RPBE on r2SCAN geometries run on RuTi in No. 221, Ca atom occupying a Ti lattice site (Ca_Ti) (remark: not checked against measurements; may not be converged with the cell's size) finished: dissolution energy of Ca with elemental bulk Ca and Ti as reference states = 2.83 eV
optB86b-vdW on r2SCAN geometries run on RuAl in No. 221, La atom occupying an Al lattice site (La_Al), rich limits set by the pure elements or spontaneous vacancies, ignoring other compounds (remark: not checked against measurements) finished: dissolution energy of La from bulk La (Ru-rich) = 1.42 eV, dissolution energy of La from bulk La (Al-rich) = 2.68 eV
optB86b-vdW on r2SCAN geometries run on Mo3Si in No. 223, K atom occupying a Mo lattice site (K_Mo), rich limits set by the pure elements or spontaneous vacancies, ignoring other compounds (remark: not checked against measurements) finished: dissolution energy of K from bulk K (Mo-rich) = 6.09 eV, dissolution energy of K from bulk K (Si-rich) = 5.68 eV
RPBE on r2SCAN geometries run on MoSi2 in No. 139, K atom occupying a Si lattice site (K_Si), rich limits set by the pure elements or spontaneous vacancies, ignoring other compounds (remark: not checked against measurements; may not be converged with the cell's size) finished: dissolution energy of K from bulk K (Mo-rich) = 6.02 eV, dissolution energy of K from bulk K (Si-rich) = 6.71 eV
PBEsol on r2SCAN geometries run on TaN in P-62m, Ge on N's site (remark: not checked against measurements; may not be converged with the cell's size) finished: Ge impurity formation energy, referenced to bulk Ge and N2 = 7.16 eV
r2SCAN+rVV10 on rescaled r2SCAN geometries run on Zr in No. 194, F–vacancy complex, F next to 5 Zr, including the vacancy's formation, F taken from F2 gas (remark: not checked against measurements) finished: energy of solution ΔE_sol (ZPE not included) = -2.50 eV, heat of solution with the ZPE correction calculated in r2SCAN = -2.48 eV
optB86b-vdW on r2SCAN geometries run on Mo3Al in No. 223, Na atom occupying an Al lattice site (Na_Al), rich limits set by the pure elements or spontaneous vacancies, ignoring other compounds (remark: not checked against measurements) finished: dissolution energy of Na from bulk Na (Mo-rich) = 3.52 eV, dissolution energy of Na from bulk Na (Al-rich) = 4.43 eV
DD-PBE0 on r2SCAN geometries run on extra Ir atom in organosilicate glass (SiCOH) with CH2 as a quarter of its bridges, charge 0, mean over cells' lowest sites (remark: not checked against measurements; the glass is a bond-switching model; this method may prefer other sites) finished: solution energy relative to a free Ir atom = -2.22 eV